Calculated properties

According to HSE06 (relaxed in HSE06) + transition-state theory with r2SCAN prefactors, an O vacancy in amorphous In-Ga-Zn oxide (In:Ga:Zn = 1:1:2) (162-atom sample no. 4) (remark: a learned potential made the glass; not checked against measurements; corrected for the glass's own relaxation) has a log10 D (cm²/s) at 100 °C, q = +2 of -15.4, a log10 D (cm²/s) at 200 °C, q = +2 of -12.6, a log10 D (cm²/s) at 300 °C, q = +2 of -10.9 and a log10 D (cm²/s) at 400 °C, q = +2 of -9.6.